Calculated properties

monoclinic Sc₃HfAl₈ (#8), neutral point defect Hf_Sc (next to 12 Al and 4 Sc), 36-atom cell
functional: DFT-r2SCAN
density of states within about 0.4 eV of the Fermi level: 0.415 states/eV per atom

tetragonal Fe₄AlSi₃ (#123), point defect Zn_Al, 1 in 4
functional: MS-B86bl
density of states within about 0.4 eV of the Fermi level: 0.449 states/eV per atom

δ′-NbN (P63/mmc), Ba substituting for Nb, 1 in 24
functional: DFT-r2SCAN
density of states within about 0.4 eV of the Fermi level: 0.238 states/eV per atom

Nb5SnGe2 (Fmmm), W substituting for Nb (site 2 of 3), 1 in 20
functional: DFT-PBEsol
density of states within about 0.4 eV of the Fermi level: 0.489 states/eV per atom

tetragonal ordered MgIn₀.₈Ga₀.₂ (#123), neutral point defect v_Mg (site 3 of 3), 40-atom cell
functional: SOGGA
density of states within about 0.4 eV of the Fermi level: 0.392 states/eV per atom

rhombohedral Co₄NiCu (#146)
functional: r2SCAN+rVV10
density of states within about 0.4 eV of the Fermi level: 0.809 states/eV per atom
spin polarisation near the Fermi level: -69.28 %
largest spin moment on one atom: 1.934 μB

tetragonal CaLa₄Se₅ (#87)
functional: r2SCAN+SOC
density of states within about 0.4 eV of the Fermi level: 0.508 states/eV per atom

TbB6 (Pm-3m), La substituting for Tb, 1 in 4
functional: DFT-r2SCAN
remark: doubtful: the cells may be in different spin or electronic states, so their differences needn't come from the stated change
density of states within about 0.4 eV of the Fermi level: 0.358 states/eV per atom
spin polarisation near the Fermi level: -71.22 %
net spin moment of the cell: 16.88 μB
largest spin moment on one atom: 5.648 μB

monoclinic W₂Mo₂GeSi₇ (#8)
functional: DFT-PBEsol
density of states within about 0.4 eV of the Fermi level: 0.138 states/eV per atom

orthorhombic TaNiSi (#62), neutral point defect Ni_Ta, 24-atom cell
functional: r2SCAN-L
density of states within about 0.4 eV of the Fermi level: 0.545 states/eV per atom

U2Rh2In (P4/mbm), neutral In vacancy, 30-atom cell
functional: DFT-HSE06
density of states within about 0.4 eV of the Fermi level: 0.596 states/eV per atom
spin polarisation near the Fermi level: 17.77 %
net spin moment of the cell: 26.32 μB
largest spin moment on one atom: 1.941 μB

rhombohedral BaSr₂Cu (#160), point defect Sc_Sr (site 1 of 2), 1 in 14
functional: DFT-PBEsol
density of states within about 0.4 eV of the Fermi level: 1.100 states/eV per atom

SrZn4Si3 (P4/mmm), Ba substituting for Sr, 1 in 4
functional: DFT-r2SCAN
density of states within about 0.4 eV of the Fermi level: 0.207 states/eV per atom

Ca8Sb5P (I-4), neutral Ca vacancy (site 2 of 2), 28-atom cell
functional: TASK
density of states within about 0.4 eV of the Fermi level: 0.311 states/eV per atom

hexagonal scandium monosulphide (#194)
functional: DFT-r2SCAN
density of states within about 0.4 eV of the Fermi level: 0.548 states/eV per atom

orthorhombic TaMoRuPt (#47)
functional: DFT-HSE06
density of states within about 0.4 eV of the Fermi level: 0.570 states/eV per atom